rev-vdW-DF2 run on HCOOH* → COOH* + H* on Ru(10-15) already carrying 5.9 × 10¹⁴ C2H5/cm², A = 1.35 nm² (remark: this method missed its lab check on clean surfaces' barriers; the layer rearranges into a lower form than its reference; the layer rearranges into a higher form than its reference, and a lower one may exist; the layer has a lower arrangement that the search missed; the search may have missed a lower arrangement of the layer) finished: ETS − E(separately adsorbed products) = 1.41 eV
r²SCAN+rVV10//rev-vdW-DF2 run on WBr* → W* + Br* on Si-terminated tetragonal WSi2(112) with 14.5 Si/nm² precoverage, A = 1.24 nm² (remark: the same calculation in rev-vdW-DF2 missed its lab check on clean surfaces' barriers; an adsorbed state may be short-lived; the barrier may be too high, as the path starts above the reactants' lowest state; the search may have missed a lower arrangement of the layer) finished: ETS − E(separately adsorbed products) = 0.85 eV
RPBE//rev-vdW-DF2 run on the reaction Si2H6* → SiH3SiH2* + H* on Si-terminated NbSi2(10-12) precovered with 7.8 CH3 per nm², 1.53 nm² cell (remark: the surface itself rearranges; the layer rearranges into a higher form than its reference, and a lower one may exist; may include a further rebuilding of the surface; only an estimate, as no saddle converged) finished: ETS − E(separately adsorbed products) = 0.96 eV
RPBE//rev-vdW-DF2 run on CH3OH* → CH3O* + H* on Ir(111) already carrying 7.8 × 10¹⁴ CO/cm², A = 1.03 nm² (remark: the layer rearranges into a higher form than its reference, and a lower one may exist) finished: ETS − E(separately adsorbed products) = 0.56 eV, saddle-point energy with respect to the gaseous reactant = 1.56 eV, transition-state energy relative to that on the clean surface, both referenced to the gas phase = 0.80 eV
r²SCAN+rVV10//rev-vdW-DF2 run on reaction CH4* → CH3* + H* on Al/Co-terminated CoAl(110) precovered with 7.7 CH3 per nm², A = 0.91 nm² (remark: the same calculation in rev-vdW-DF2 missed its lab check on clean surfaces' barriers; the energy of spin polarization is rev-vdW-DF2's; the program warned about an electronic state; the barrier may be too high, as the path starts above the reactants' lowest state; the slab's lower magnetic state isn't used) finished: ETS − E(separately adsorbed products) = 0.60 eV
r²SCAN+rVV10//rev-vdW-DF2 run on SiH2Cl2* → SiH2Cl* + Cl* on Si-terminated IrSi(011) (b < a < c) with 5.1 F nm⁻² preadsorbed, A = 1.57 nm² (remark: the same calculation in rev-vdW-DF2 missed its lab check on clean surfaces' barriers; only an estimate, as no saddle converged) finished: ETS − E(separately adsorbed products) = 1.18 eV
rev-vdW-DF2 run on the reaction Si3H8* → SiH3SiHSiH3* + H* on Ni/Si-terminated NiSi(111) precovered with 8.6 CO per nm², 1.16 nm² cell (remark: this method missed its lab check on clean surfaces' barriers; the surface itself rearranges; the layer rearranges into a higher form than its reference, and a lower one may exist; the barrier may be too high, as the path starts above the reactants' lowest state) finished: ETS − E(separately adsorbed products) = 1.46 eV
RPBE//rev-vdW-DF2 run on the reaction CH3OH* + F* → CH3O* + HF* on Rh(111) precovered with 9.9 F per nm², 1.01 nm² cell (remark: an adsorbed state may be short-lived) finished: ETS − E(separately adsorbed products) = 1.15 eV